CCSD(T)//ωB97X-D3(BJ) gives the gas-phase abstraction SiH(CH3)3 + NH2 → SiH(CH2)(CH3)2 + NH3 (remark: the same calculation in ωB97M-V missed its lab check on activation energies) an activation enthalpy at 298 K (from separated reactants, doublet path) of 34.7 kJ/mol.

transition-state theory on RPBE with PBEsol's prefactor predicts that a Rh self-adatom on Rh(111) with 25 at.% Pd in the outermost layer (remark: not checked against measurements; functionals disagree on its spin; the added element's arrangement is assumed) has a rate per path of hopping in the easiest direction (25 °C) of 11000 s⁻¹, a rate per path of hopping in the easiest direction (100 °C) of 530000 s⁻¹, a rate per path of hopping in the easiest direction (250 °C) of 4.3e+07 s⁻¹ and a rate per path of hopping in the easiest direction (400 °C) of 4.9e+08 s⁻¹.

r2SCAN+rVV10 gives a Cl atom (in Cl3Ti; bonded to Ti, and to W of the surface; one of 2 alike) of the adsorbed product of the step TiCl4 → TiCl3* + Cl* on pristine tungsten (110) substrate (coverage 0.88 per nm²) (remark: the product may have lower forms) a bond length Cl-Ti of 2.34 Å, a bond length Cl-W (to the surface) of 2.52 Å and a height above the adsorbate-free surface's top heavy atom of 2.6 Å.

r2SCAN+rVV10 on rescaled PBEsol geometries gives atomic sulfur adsorbed on the (0001) surface of Ru (P63/mmc) (unreconstructed, with the B step (close-packed, with a triangular microfacet), on the vicinal (01-19) surface with terraces 10.5 Å wide on average, between A and B steps in turn, one S per 8.1 Å of step, with S in the terrace's middle, in an fcc hollow, bonded to 3 Ru of the terrace) (remark: not checked against measurements) an energy relative to its best terrace site of 0.15 eV.

RPBE on r2SCAN geometries predicts that Nb migration by the vacancy mechanism in TiSi (Pnma) (on Ti's site, paired with a vacancy of Ti, axes b < c < a, rich limits set by the pure elements or spontaneous vacancies, ignoring other compounds) (remark: the same calculation in r2SCAN missed its lab check; diffusion in real samples may be far faster) has an activation energy of diffusion with equilibrium vacancies (Ti-rich) of 6.66 eV and an activation energy of diffusion with equilibrium vacancies (Si-rich) of 5.18 eV.

hybrid DFT (HSE06) gives Fe at an interstitial site (Fe_i) in diamond-cubic Ge (at the measured lattice, charge +1, spin 3/2, about C3v symmetry) a net spin on all the Fe atoms of 2.87 electrons and a net spin on all the Ge atoms of 0.13 electrons.

DFT (r2SCAN) gives an extra Ca atom in amorphous Si2N2O (charge 0, mean over cells) (remark: a learned potential made the glass; the guest binds to a flaw of the glass in some cells) a Bader charge of Ca (at the start of migration) of 1.58 e, a net spin moment (at the start of migration) of 0.0 μB, a distance from Ca to its nearest atom (at the start of migration) of 2.26 Å and a strain energy of the glass (at the start of migration) of 5.62 eV.

rev-vdW-DF2//r2SCAN+rVV10 predicts that the reaction AlMe3 → AlMe2* + Me* (dissociative adsorption) on bare β-Si3N4(0001) (1.50 nm² cell) (remark: not checked against measurements) has an adsorption energy before reaction (negative if bound) of -2.71 eV.

r2SCAN + harmonic transition-state theory gives three-coordinated Ge defect (2 × Ge, 1 × O neighbors) near the interface of Ge(001) with HfO2 (0.4 Å into the Ge from interface 2, the lower (001) face of Ge against HfO2, total charge 0, reaction: among the atoms of Ge-H + HF, a step that breaks Ge-H, O-Hf, Hf-O, O-H and Hf-F and forms Ge-F, Hf-O and H-H) (remark: one path at one site in one model; a more direct path may be much lower; an end point may not be fully relaxed; may include a change elsewhere in the stack; more than one step, with one saddle converged; only H's modes are counted; no tunnelling; not checked against measurements) a kinetic isotope effect on the reverse rate, hydrogen over deuterium (at 125 °C) of 2.1 and a kinetic isotope effect on the reverse rate, hydrogen over deuterium (at 400 °C) of 2.0.

hybrid DFT (HSE06) predicts that O vacancy with added N near the amorphous SiO2/amorphous InGaZnO4 interface (1.3 Å into the amorphous InGaZnO4 from interface 1) (remark: one site in one model; the glass itself may hold the carrier; the passivant doesn't stay bonded at the defect; includes a wider rearrangement of the stack; an unsure charge correction; this method missed its lab check) has a transition level above valence band of amorphous InGaZnO4 (+5/0) of 1.95 eV and a transition level above valence band of amorphous InGaZnO4 (+4/0) of 1.93 eV.

hybrid DFT (HSE06) gives substitutional Ce on the Nb site (CeNb) in zeta-Nb2O5 (remark: less sure for a partly filled d or f shell; the host's gap is unsure; not checked against measurements) a transition level above valence band (+3/-1) of 1.27 eV, a transition level below conduction band (+3/-1) of 2.81 eV, a transition level above valence band (-1/-2) of 3.41 eV and a transition level below conduction band (-1/-2) of 0.67 eV.

DFT (r2SCAN) gives an O atom (bonded to 2 Ga and 1 Zn at 1.88 to 1.92 Å) in amorphous oxide of Ga and Zn in the atomic ratio 1:5 (defect-free, quenched sample 4) (remark: such values missed their lab check; a learned potential made the glass) a quadrupole coupling C_Q of ¹⁷O of 4.74 MHz and a field-gradient asymmetry η of 0.70.

DFT (r2SCAN) gives a Ga atom (bonded to 5 O at 1.83 to 2.13 Å) in amorphous oxide of Ga and Zn in the atomic ratio 2:1 (defect-free, quenched sample 6) (remark: such values missed their lab check; a learned potential made the glass) a quadrupole coupling C_Q of ⁷¹Ga of -12.3 MHz and a field-gradient asymmetry η of 0.47.

collision-limit rate theory on r2SCAN-D4//ωB97X-D3(BJ) predicts that the gas-phase proton-transfer ligand exchange between CoCl2 and HN(CH3)2 forming Co(N(CH3)2)Cl + HCl (remark: the same calculation in ωB97M-V missed its lab check on rates; no saddle was found, and the real rate may be far lower; the pair may be trapped as a complex) has a log10 of an upper bound on the rate constant in cm³ molecule⁻¹ s⁻¹ (100 °C, high-pressure limit) of -18.2, a log10 of an upper bound on the rate constant in cm³ molecule⁻¹ s⁻¹ (200 °C, high-pressure limit) of -16.3, a log10 of an upper bound on the rate constant in cm³ molecule⁻¹ s⁻¹ (300 °C, high-pressure limit) of -15.0 and a log10 of an upper bound on the rate constant in cm³ molecule⁻¹ s⁻¹ (400 °C, high-pressure limit) of -14.0.

DD-r2SCAN gives Ca on Hf's site next to a vacancy of O in monoclinic HfO2 (P21/c) (on the O site with 3 Hf neighbours at a mean 2.08 Å, net spin 0 μB at charge 0 and 1 μB at charge -1, in a metastable form at charge -1) (remark: such values missed their lab check) a vertical emission energy if radiative (electron capture at charge 0) of 0.40 eV and a vertical photoionization energy (electron release from charge -1) of 3.19 eV.

HSE06 (relaxed in HSE06) gives interstitial hydrogen in low-density amorphous InGaZnO4 (5.53 g/cm³) (168-atom sample no. 8) (remark: a learned potential made the glass; the activation energy is too high, to judge by measurements) a long-range migration barrier from the deepest site (charge +1) of 1.42 eV.